DFT results

Sc5Sn3Si (space group P63/mcm), (10-10) surface, ending in Sn over Sc by r²SCAN -> outward displacement of the outermost Sn atoms relative to the slab centre -0.01 Å
Ca4AsPO (space group I4mm, tetragonal), neodymium incorporated on the calcium sublattice (NdCa), position 2a, x/a = 0, y/b = 0, z/c = 0.35 by HSE06 (remark: 4f levels left out) -> E(+1/0) - E_VBM 1.97 eV, E_CBM - E(+1/0) 0.06 eV